- ordered AgBr0.75Cl0.25 in Pm-3m: PBEsol V/N 22 Å³ per atom
- AuBiTe2O8 in P2, pressurized to 8 GPa: PBEsol V/N 13 Å³ per atom